PBEsol predicts that Zn$_{2}$HfGeO$_{6}$ (space group R3) has a bulk modulus B of 172 GPa.

PET-OMat-S (machine-learned potential) gives the (010) surface of PtCu$_{2}$Al (space group C2/m) (d$_{slab}$ = 5.5 Å) a surface energy per unit area of 1.71 J/m2.

LDA predicts that a Pd atom occupying a Pt lattice site ($\mathrm{Pd_{Pt}}$) (4-fold site) in Ca$_{2}$TiPt$_{3}$Si$_{4}$ (space group C222) (1-in-9 replacement) (remark: doubtful: it includes the strain energy of another functional's geometry) has an energy of substitution of 0.68 eV.

r²SCAN predicts that the (11-20) surface of Cd3ZnS4 (space group R3m) (4.0 Å film) has a surface energy per unit area of 0.37 J/m2.

r²SCAN predicts that neutral antisite Co on the Ni sublattice ($\mathrm{Co_{Ni}}$) in Y$_{2}$CoNiB$_{2}$N$_{2}$ (space group P$\bar{4}$m2) (32-atom supercell) has a DOS near E$_{F}$ (about ±0.4 eV) of 0.284 states/eV per atom.

PBEsol predicts that an O atom occupying a N lattice site ($\mathrm{O_{N}}$) (1-fold site) in LiN$_{3}$ (space group R$\bar{3}$m) (1-in-24 replacement) (remark: doubtful: the cell's symmetry or starting geometry may have kept it from a lower structure) has an energy of substitution of 0.80 eV.

SevenNet-l3i5 (machine-learned potential) gives Au2 La1 Mg1 Zn2 (space group No. 12) an elastic constant C$_{44}$ of 11.34 GPa, a ν$_{VRH}$ of 0.405, a polycrystalline longitudinal elastic wave velocity v$_{l}$ of 3.247 km s⁻¹, a polycrystalline transverse sound velocity of 1.297 km s⁻¹ and an elastic Debye temperature θ$_{D}$ of 158.3 K.

optB86b-vdW gives an atomically thin sheet of ZrSeTe (space group P2$_{1}$/m) (1-layer slab) a workfunction of 5.10 eV.

PBEsol predicts that the (010) surface of GdTaO$_{4}$ (space group P2/c) (d$_{slab}$ = 16.4 Å) has a maximum local spin moment of 6.868 μB.

PET-OMat-S (machine-learned potential) predicts that FeCo$_{7}$Pd$_{4}$ (space group P3m1) has an elastic constant C$_{44}$ of 48.84 GPa and a ν$_{VRH}$ of 0.338.

HSE06 gives the (10$\bar{1}$1) surface of SnTe$_{2}$ (space group P$\bar{3}$m1) (d$_{slab}$ = 9.3 Å) a calculated E$_{gap}$ of 0.00 eV.

r2SCAN+D3(BJ) predicts that NbW3S7Se (space group Cm) has a cell length a of 12.37 Å, a cell length b of 3.235 Å, a length of lattice vector c of 11.21 Å, a mass per unit volume of 7.093 g/cc, a mean nearest-neighbor separation of 2.418 Å and a β angle of the conventional unit cell of 98.52 degrees.

r²SCAN predicts that neutral antisite Pd on the Ag sublattice ($\mathrm{Pd_{Ag}}$) in PtPdAgAl (space group P4mm) (32-atom supercell) has a DOS near E$_{F}$ (about ±0.4 eV) of 0.274 states/eV per atom.

r²SCAN gives a neutral Ni interstitial in K3NiO2 (space group P41212) (24-atom cell) a maximum change in position of a host atom of 2.003 Å.

mTASK predicts that N substituting for O (5-fold site) in SrTiO3 (space group Imma) (16.7% N) has a total spin magnetic moment of the cell of 1 μB and a maximum local spin moment of 0.661 μB.

r²SCAN gives a neutral Pd-on-As antisite in BaLaPd2As2 (space group P-3m1) (24-atom cell) a DOS near E$_{F}$ (about ±0.4 eV) of 0.380 states/eV per atom.